Crystal & Functional & Remark & Minimum energy thermochemically required for the reaction at 0 K [eV] \\
\hline
gas-phase dissociative electron attachment e⁻ + SnMe2(CF3) → SnMe2 + CF3⁻ & PBE0-D3(BJ)//ωB97X-D3(BJ) & not checked against measurements & 0.17 \\
gas-phase dissociative electron attachment e⁻ + AlH2(nBu) → AlH(nBu) + H⁻ & ωB97M-V//ωB97X-D3(BJ) & not checked against measurements & 2.93 \\